Computed values

We ran GGA-PBEsol on chlorine replacing sulfur in a sheet of WSSe (substitution level 1/12) and found that its cell parameter a is 3.203 Å, its lattice parameter b is 5.539 Å, its thickness between the outermost atoms is 3.422 Å, its ⟨d⟩ from the doped site to its 3 NNs is 2.490 Å and its relative change in area per atom is -0.313 %.
When strontium calcium fluoride (Sr2CaF6) [P-3m1, no. 164] is calculated with LDA, the cell parameter a is 3.941 Å and the lattice parameter c is 9.621 Å.
When ordered Ga0.5Al0.5N [R-3m, no. 166] is calculated with GGA-PBEsol, the cell parameter a is 2.924 Å, the lattice parameter c is 28.68 Å, the ρ_calc is 5.852 g/cc, the mean nearest-neighbor separation is 2.058 Å and the minimum nearest-neighbour distance is 2.038 Å.
When HfGeO4 [Cmmm, no. 65] is calculated with GGA-PBE, the cell parameter a is 6.564 Å, the lattice parameter b is 6.700 Å and the lattice parameter c is 3.073 Å.
We ran r²SCAN on lead replacing indium in Heusler InAu2Lu (substitution level 1/8) and found that its cell parameter a is 6.888 Å, its ⟨d⟩ from the doped site to its 8 NNs is 3.076 Å and its ΔV_atom/V_atom is 0.826 %.
We ran PBE+D3(BJ) on SnNbS2Se2 [Cm, no. 8] and found that its cell parameter a is 13.18 Å, its lattice parameter b is 3.585 Å, its lattice parameter c is 6.585 Å, its ρ_calc is 5.339 g/cc, its mean nearest-neighbor separation is 2.532 Å and its angle between the a and c axes of the conventional cell is 119.9 degrees.
We ran r²SCAN+rVV10 on lead sulfide (PbS) [P6_3mc, no. 186] and found that its cell parameter a is 4.088 Å and its lattice parameter c is 7.461 Å.
When gallium replacing silicon (next to 1 Si and 3 Sn) in ordered Si0.5Sn0.5 [P3m1, no. 156] (substitution level 1/12) is calculated with GGA-PBEsol, the cell parameter a is 4.199 Å, the lattice parameter c is 10.56 Å, the ⟨d⟩ from the doped site to its 4 NNs is 2.519 Å and the ΔV_atom/V_atom is 0.419 %.
When carbon replacing boron in molybdenum boride (Mo3B2) [P4/mbm, no. 127] (substitution level 1/12) is calculated with r²SCAN, the cell parameter a is 5.996 Å, the lattice parameter c is 3.148 Å, the average distance from the dopant site to its nearest neighbor is 1.885 Å and the ΔV_atom/V_atom is -0.422 %.
When niobium molybdenum nitride (NbMoN2) [P3m1, no. 156] is calculated with GGA-PBE, the cell parameter a is 2.897 Å and the lattice parameter c is 11.49 Å.
When iodine replacing tellurium in ordered MgS0.75Te0.25 [P3m1, no. 156] (substitution level 1/4) is calculated with GGA-PBEsol, the cell parameter a is 4.121 Å, the lattice parameter c is 13.58 Å, the ⟨d⟩ from the doped site to its 4 NNs is 2.998 Å and the ΔV_atom/V_atom is 0.120 %.
We ran GGA-PBEsol on ordered LiTa0.5Nb0.5O3 [C2, no. 5] and found that its cell parameter a is 5.039 Å, its lattice parameter b is 9.595 Å, its lattice parameter c is 5.045 Å, its ρ_calc is 5.349 g/cc, its mean nearest-neighbor separation is 1.979 Å and its angle between the a and c axes of the conventional cell is 102.4 degrees.
We ran GGA-PBEsol on lead replacing bismuth in rhombohedral AlBiO3 [R3c, no. 161] (substitution level 1/8) and found that its cell parameter a is 5.363 Å, its lattice parameter c is 13.21 Å, its ⟨d⟩ from the doped site to its 6 NNs is 2.434 Å and its ΔV_atom/V_atom is -0.271 %.
We ran GGA-PBEsol on Ge2SiN4 [Pm, no. 6] and found that its cell parameter a is 7.903 Å, its lattice parameter b is 3.026 Å and its lattice parameter c is 7.913 Å.
When cerium iron silicide (CeFeSi) [P4/nmm, no. 129] is calculated with GGA-PBE, the cell parameter a is 4.044 Å, the lattice parameter c is 6.688 Å, the ρ_calc is 6.805 g/cc, the mean nearest-neighbor separation is 2.528 Å and the minimum nearest-neighbour distance is 2.342 Å. In experiments on it, a = 4.062, c = 6.752 Å (tetragonal, X-ray diffraction).
We ran GGA-PBEsol on strontium lanthanum ruthenium oxide (Sr2LaRuO6) [R-3, no. 148] (remark: not the ground state) and found that its cell parameter a is 5.996 Å and its lattice parameter c is 13.97 Å.
When Sn substituting for Ga (site 2 of 6) in Ga6N5As [P3m1] (5.56% Sn) is calculated with GGA-PBEsol, the cell parameter a is 3.279 Å, the lattice parameter c is 16.88 Å, the ⟨d⟩ from the doped site to its 4 NNs is 2.153 Å and the ΔV_atom/V_atom is 1.651 %.
When Sb4S3Te3 [Cm] is calculated with PBE+D3(BJ), the cell parameter a is 19.34 Å, the lattice parameter b is 4.074 Å, the lattice parameter c is 7.045 Å, the ρ_calc is 5.825 g/cc, the mean nearest-neighbor separation is 2.835 Å and the angle between the a and c axes of the conventional cell is 97.17 degrees.
We ran PBE+D3(BJ) on molybdenum rhenium selenide (MoReSe4) [Pmma, no. 51] and found that its cell parameter a is 12.77 Å, its lattice parameter b is 3.218 Å, its lattice parameter c is 5.665 Å, its ρ_calc is 8.532 g/cc, its mean nearest-neighbor separation is 2.513 Å and its mean interlayer distance is 6.385 Å.
We ran GGA-PBE on sodium palladium platinum arsenide (Na4PdPtAs4) [C2/m, no. 12] and found that its cell parameter a is 13.60 Å, its lattice parameter b is 5.979 Å, its lattice parameter c is 5.738 Å, its ρ_calc is 4.934 g/cc, its mean nearest-neighbor separation is 2.733 Å and its angle between the a and c axes of the conventional cell is 90.77 degrees.
When intermetallic V2RuFe [P4/mmm, no. 123] is calculated with GGA-PBEsol, the cell parameter a is 2.923 Å, the lattice parameter c is 5.771 Å, the ρ_calc is 8.713 g/cc, the mean nearest-neighbor separation is 2.498 Å and the minimum nearest-neighbour distance is 2.474 Å.
We ran rev-vdW-DF2 on zirconium replacing bismuth in BiSnSbTe4 [R3m, no. 160] (substitution level 1/4) and found that its cell parameter a is 4.403 Å, its lattice parameter c is 41.47 Å, its ⟨d⟩ from the doped site to its 6 NNs is 2.956 Å and its ΔV_atom/V_atom is -0.554 %.
We ran GGA-PBE on carbon replacing phosphorus in Ga3PAs2 [P3m1, no. 156] (substitution level 1/4) and found that its cell parameter a is 3.940 Å, its lattice parameter c is 9.743 Å, its ⟨d⟩ from the doped site to its 4 NNs is 2.074 Å and its ΔV_atom/V_atom is -3.876 %.
We ran GGA-PBEsol on gallium replacing cadmium in ordered Cd0.25Zn0.75S0.75Se0.25 [R3m, no. 160] (substitution level 1/4) and found that its cell parameter a is 7.859 Å, its lattice parameter c is 9.555 Å, its ⟨d⟩ from the doped site to its 4 NNs is 2.393 Å and its ΔV_atom/V_atom is -0.048 %.